DFT results

Task: estimate the r2SCAN on r2SCAN+rVV10 geometries result for an unsupported 8-cation-layer (101) slab cleaved from ferroelectric o-ZrO2 (Pca21) (slab at -1.5% equibiaxial strain, polar axis along [001], coverage of 1 OH⁻ (positive face) and 1 H⁺ (negative face) per 36 Å²) (remark: not checked against measurements).
Answer: specific surface energy (mean of both faces, relative to the equally strained crystal and free H2O at 0 K) 1.15 J/m2, energy relative to the bulk monoclinic (P21/c) phase without strain and free H2O at 0 K 396.4 meV per cation and energy of the corresponding bulk at the same strain with respect to unstrained monoclinic (P21/c) bulk 73.8 meV per cation